According to HSE06 on r2SCAN geometries, an O atom (bonded to 2 Ga and 1 Zn; 2.81 Å from the defect) at interstitial H (charge -1; as H on metal; nearest metals Ga at 1.5 Å, Zn at 2.1 Å, Ga at 2.5 Å, Ga at 2.8 Å and Ga at 2.9 Å) in amorphous Ga-Zn oxide (Ga:Zn = 5:1) (remark: such values missed their lab check; a learned potential made the glass; usually not the lowest form at this charge) has a ¹⁷O quadrupole coupling constant (C_Q) of 6.11 MHz.
According to HSE06 on r2SCAN geometries, an O atom (bonded to 1 Ga and 2 Zn; to 2 Ga and 2 Zn without the defect; 1.62 Å from the defect) at interstitial H (charge +1; as a hydroxyl; nearest metals Ga at 2.3 Å, Ga at 2.4 Å, Ga at 2.6 Å, Zn at 2.6 Å and Zn at 3.0 Å) in amorphous gallium zinc oxide with an atomic Ga:Zn ratio of 2:1 (remark: such values missed their lab check; a learned potential made the glass) has a ¹⁷O quadrupole coupling constant (C_Q) of -3.90 MHz.
According to r²SCAN, an O atom (bonded to 1 In and 2 Ga; 3.09 Å from the defect) at an O vacancy (charge +2; the missing O was bonded to 1 In and 2 Ga; nearest metals Ga at 2.2 Å, Ga at 2.4 Å, Ga at 2.8 Å, Ga at 2.8 Å and In at 2.9 Å) in amorphous indium gallium oxide with an atomic In:Ga ratio of 1:5 (remark: such values missed their lab check; a learned potential made the glass) has a ¹⁷O quadrupole coupling constant (C_Q) of -4.10 MHz and a quadrupolar asymmetry of 0.82.
At the r²SCAN level, an O atom (bonded to 3 Ga; 3.33 Å from the defect) at an O vacancy (charge +2; the missing O was bonded to 2 In, 1 Ga and 1 Zn; nearest metals In at 2.3 Å, In at 2.3 Å, Ga at 2.3 Å, Zn at 2.4 Å and Ga at 3.6 Å) in amorphous In-Ga-Zn oxide (In:Ga:Zn = 3:2:1) (remark: such values missed their lab check; a learned potential made the glass; includes a lasting rearrangement of the glass) shows a ¹⁷O quadrupole coupling constant (C_Q) of 4.94 MHz and a quadrupolar asymmetry of 0.34.
According to r²SCAN, an O atom (bonded to 3 In at 2.08 to 2.14 Å) in amorphous indium zinc oxide with an atomic In:Zn ratio of 5:1 (pristine structure from quench run 6) (remark: such values missed their lab check; a learned potential made the glass) has a ¹⁷O quadrupole coupling constant (C_Q) of 5.63 MHz and a quadrupolar asymmetry of 0.29.
According to r²SCAN, an O atom (bonded to 1 In and 2 Ga at 1.80 to 2.20 Å) in amorphous In-Ga oxide (In:Ga = 1:2) (defect-free, quenched sample 4) (remark: such values missed their lab check; a learned potential made the glass) has a ¹⁷O quadrupole coupling constant (C_Q) of 4.87 MHz and a quadrupolar asymmetry of 0.30.
According to r²SCAN, an O atom (bonded to 3 In and 1 Ga at 1.82 to 2.47 Å) in amorphous In-Ga oxide (In:Ga = 2:1) (defect-free, quenched sample 7) (remark: such values missed their lab check; a learned potential made the glass) has a ¹⁷O quadrupole coupling constant (C_Q) of -3.43 MHz and a quadrupolar asymmetry of 0.73.
At the LAK on r2SCAN geometries level, an O atom (bonded to 1 In and 2 Ga; 2.96 Å from the defect) at an O vacancy holding one H (charge +1; as H on metal; the missing O was bonded to 2 Ga and 1 Zn; nearest metals Ga at 1.9 Å, Ga at 1.9 Å, Zn at 2.3 Å, Zn at 3.6 Å and Zn at 3.7 Å) in amorphous mixed oxide of indium, gallium and zinc in the atomic proportions 1:4:1 (remark: such values missed their lab check; a learned potential made the glass) shows a ¹⁷O quadrupole coupling constant (C_Q) of 5.02 MHz.
According to HSE06 on r2SCAN geometries, an O atom (bonded to 2 Ga and 1 Zn; 3.14 Å from the defect) at an O vacancy (charge 0; the missing O was bonded to 3 In; nearest metals In at 1.9 Å, In at 2.0 Å, In at 2.6 Å, Ga at 2.7 Å and Ga at 3.2 Å) in amorphous mixed oxide of indium, gallium and zinc in the atomic proportions 2:1:3 (remark: such values missed their lab check; a learned potential made the glass) has a ¹⁷O quadrupole coupling constant (C_Q) of 4.90 MHz.
According to LAK on r2SCAN geometries, an O atom (bonded to 2 Ga and 1 Zn; 2.98 Å from the defect) at an O vacancy (charge 0; the missing O was bonded to 2 In and 1 Ga; nearest metals Zn at 1.5 Å, Ga at 1.8 Å, In at 2.2 Å, In at 2.4 Å and In at 3.7 Å) in amorphous mixed oxide of indium, gallium and zinc in the atomic proportions 1:2:1 (remark: such values missed their lab check; a learned potential made the glass) has a ¹⁷O quadrupole coupling constant (C_Q) of -4.95 MHz.
According to HSE06 on r2SCAN geometries, an O atom (bonded to 4 In; 3.67 Å from the defect) at interstitial H (charge -1; as H on metal; nearest metals Zn at 1.8 Å, In at 2.0 Å, In at 2.1 Å, Zn at 2.9 Å and Zn at 2.9 Å) in amorphous indium zinc oxide with an atomic In:Zn ratio of 1:2 (remark: such values missed their lab check; a learned potential made the glass; usually not the lowest form at this charge; includes a lasting rearrangement of the glass; the sign means little, as η is near 1) has a ¹⁷O quadrupole coupling constant (C_Q) of 1.33 MHz.
At the HSE06 on r2SCAN geometries level, an O atom (bonded to 2 Ga and 1 Zn at 1.81 to 1.89 Å) in amorphous gallium zinc oxide with an atomic Ga:Zn ratio of 1:1 (pristine structure from quench run 3) (remark: such values missed their lab check; a learned potential made the glass) shows a ¹⁷O quadrupole coupling constant (C_Q) of 5.40 MHz.